Simulation summary

## (0001) surface of β-Si3N4 bearing 6.0 NH2 and 6.0 NH per square nanometer, band of the antisymmetric N-H stretch of weakly hydrogen-bonded NH2 bonded to Hf and Si (one mode per cell) at the reacting site before the step N-HfCl3* + N2H4 → N-HfCl2(NHNH2)* + HCl (earlier: HfCl4 binds at N-H and loses Cl as HCl), cell area 1.5 nm²
rev-vdW-DF2 results
remark: not checked against measurements
infrared intensity (per cell, field normal to the surface): 11 km/mol

## OH/H-terminated AlN(10-10) (one OH on each surface Al, one H on each surface N), band of the bend of NH bonded to three Al (the higher in wavenumber of 2 such; one mode per cell) at the reacting site before the step O-H* + MoO2Cl2 → O-MoO2Cl* + HCl, cell area 0.9 nm²
PBEsol results
remark: not checked against measurements; rough, from few k-points
infrared intensity (per cell, summed over both in-plane directions): 0.2 km/mol

## α-cristobalite SiO2(101) slab bearing 4.9 single silanols (≡Si-OH) per square nanometer of surface, band of the Si-O stretch of OH bonded to Al and Si (one mode per cell) at the reacting site after the step O-SiMe3* + AlMe3 → O-AlMe2* + SiMe4 (earlier: SiMe3(NMe2) binds at O-H and loses NMe2 as HNMe2), cell area 1.6 nm²
r2SCAN+rVV10 results
remark: not checked against measurements; the product may have lower forms; less sure, as it couples to atoms that were held
infrared intensity (per cell, field normal to the surface): 21 km/mol

## a-InGaZnO4 terminated by OH at an areal density of 6.9 nm⁻², band of the umbrella of CH3 bonded to Sn (3 modes per cell) at the reacting site before the step O-SnMe3* + H2O → O-SnMe2(OH)* + CH4 (earlier: SnMe4 binds at O-H and loses Me as CH4), cell area 1.2 nm²
r2SCAN+rVV10 results
remark: not checked against measurements; one small patch, and a learned potential made the glass
infrared intensity (per cell, field normal to the surface): 3.4 km/mol

## surface-hydroxylated α-Al2O3(0001) with bridge-bonded OH at an areal density of 15.3 nm⁻², band of the bend of OH bonded to two Al (mixed with the Al-O stretch of O bonded to two Al and Zn; the 3rd highest in wavenumber of 4 such; 4 modes per cell) at the reacting site after the step O-SiMe3* + ZnEt2 → O-ZnEt* + SiMe3Et (earlier: SiMe3(NMe2) binds at O-H and loses NMe2 as HNMe2), cell area 1.4 nm²
PBEsol results
remark: not checked against measurements; another conformer than in r2SCAN+rVV10; the product may have lower forms; less sure, as it couples to atoms that were held
infrared intensity (per cell, field normal to the surface): 54 km/mol

## Si0.5Ge0.5(100) dimer row with OH on Si and H on Ge in every dimer, alternating side to side, band of the Ge-H stretch of GeH bonded to three Si (one mode per cell) at the reacting site before the step O-H* + MoO2Cl2 → O-MoO2Cl* + HCl, cell area 1.2 nm²
PBEsol results
remark: not checked against measurements; one random arrangement of the alloy; rough, from few k-points
infrared intensity (per cell, summed over both in-plane directions): 80 km/mol

## H-terminated Si(100)-(2×1) (one H per dimer atom), band of the C-H stretch of CH bonded to two C (5 modes per cell) at the reacting site after the step Si-H* + SiPh(OMe)3 → Si-SiPh(OMe)2* + MeOH, cell area 1.2 nm²
PBEsol results
remark: not checked against measurements; the product may have lower forms
infrared intensity (per cell, field normal to the surface): 8.1 km/mol

## GaN(10-10), with one NH2 on each top Ga and one H on each top N, band of the symmetric N-H stretch of weakly hydrogen-bonded NH2 bonded to Ga (2 modes per cell) at the reacting site before the step N-H* + SiMe3(NMe2) → N-SiMe3* + HNMe2, 1.0 nm² cell
PBEsol results
remark: not checked against measurements
infrared intensity (per cell, field normal to the surface): 0.0 km/mol

## bare Mo(110), band of the scissor of CH2 bonded to two Mo and N (one mode per cell) at the reacting site after the step NMe2* → MeN=CH2* + H* (earlier: NMe2 is adsorbed alone), 1.1 nm² cell
PBEsol results
remark: not checked against measurements; the product may have lower forms
infrared intensity (per cell, field normal to the surface): 0.7 km/mol

## bare Cu(111), band of the C-O stretch of CO bonded to three Cu (one mode per cell) at the reacting site after the step Mo(CO)6 → Mo(CO)5* + CO*, 0.9 nm² cell
rev-vdW-DF2 results
remark: not checked against measurements; the product may have lower forms
infrared intensity (per cell, field normal to the surface): 25 km/mol

## OH/H-terminated GaAs(110) (one OH on each surface Ga, one H on each surface As), band of the bend of OH bonded to Ga (the higher in wavenumber of 2 such; 2 modes per cell) at the reacting site after the step O-H* + MoO2Cl2 → O-MoO2Cl* + HCl, cell area 1.4 nm²
rev-vdW-DF2 results
remark: not checked against measurements; the product may have lower forms
infrared intensity (per cell, field normal to the surface): 12 km/mol

## bare ruthenium (0001) substrate, band of the bend of CH bonded to two C and Ru (mixed with the C-C stretch of CH bonded to two C and Ru; the 4th highest in wavenumber of 7 such; 6 modes per cell) at the reacting site after the step RuCp2 → Ru(C5H5)* + C5H5*, cell area 1.0 nm²
rev-vdW-DF2 results
remark: not checked against measurements; the product may have lower forms
infrared intensity (per cell, field normal to the surface): 1.2 km/mol